Calculations on SrSnSO6 [P312] with DFT (r2SCAN) yield a static dielectric constant of 10. Calculations on KAgSe [P4/nmm] with DFT (r2SCAN) yield a lowest optical phonon at the zone centre (negative if imaginary) of 41.53 cm⁻¹. With DFT-PBEsol, we obtain for GaY2BP4 [Pm] a formation energy of -0.7 eV per atom. With DFT-PBEsol, we obtain for YSbSe [I4/mmm] a bulk modulus of 75 GPa. Calculations on NiAs-type IrSn ((11-20)-plane biaxial strain: +1%) with MACE-MPA-0 (machine-learned potential) yield an energy relative to the unstrained cell of 2.517 meV/atom and a mean in-plane stress, positive in tension of 1.985 GPa. With DFT-PBEsol, we obtain for Mg2YSi2 [P4/mmm] (+1.6% biaxial strain parallel to (001), zero out-of-plane strain) (remark: without LO-TO splitting) a highest zone-center phonon of 473 cm⁻¹. Calculations on SrTiF5 [C2/c] (P = 3 GPa) with PBEsol+DMFT yield a largest lasting moment of a d shell in the paramagnet of 0.982 μB and a largest instantaneous moment of a d shell of 1.218 μB. With PET-OMAD-S (machine-learned potential), we obtain for BeHg3Te4 [I-42m] an elastic constant C44 of 22.17 GPa, a Poisson's ratio (Hill average) of 0.350, a longitudinal speed of sound in a polycrystal of 2.966 km/s, a transverse speed of sound in a polycrystal of 1.425 km/s and an elastic Debye temperature of 152.1 K. Calculations on CuZnAlSe3 [Cm] with DFT (r2SCAN) yield a lowest optical phonon at the zone centre (negative if imaginary) of 60.42 cm⁻¹. Calculations on Bi4O7 [P-1] ((100)-plane biaxial strain: +3%) with DFT (r2SCAN) yield a longest distance from Bi to its first shell of neighbours of 2.888 Å and a strain normal to the (100) plane of -1.709 %. With HSE12s, we obtain for TaVPt6 [Cmmm] ((001)-plane biaxial strain: +0.8%) a volume of 15 Å³ per atom. Calculations on LaSbS2F2 [Pmn2_1] ((001)-plane biaxial strain: +1.5%) with DFT-PBEsol yield a lowest optical phonon at the zone centre (negative if imaginary) of -53.43 cm⁻¹, a mean electronic relative permittivity of 7.084 and a long-wavelength refractive index (mean over directions) of 2.662. Calculations on hcp Ar [P63/mmc] with r2SCAN+D3(BJ) yield a volume of 37 Å³ per atom. Calculations on Sr2Cu2Ga [Immm] with DFT (r2SCAN) yield a density of 5.112 g/cm³, a mean distance to the nearest neighbour of 2.806 Å, a lattice constant a of 4.355 Å, a lattice constant b of 5.810 Å, a lattice constant c of 9.552 Å and a mean distance from the Ga site to its 4 nearest neighbours of 2.515 Å. Calculations on Mg2ZnC3N6 [C2/m] (P = 16 GPa) with DFT-PBEsol yield a static dielectric constant of 9. Calculations on ordered InP0.8Sb0.2 [Imm2] ((100)-plane biaxial strain: -3.6%) with MACE-MPA-0 (machine-learned potential) yield a lowest optical phonon at the zone centre (negative if imaginary) of 41.24 cm⁻¹.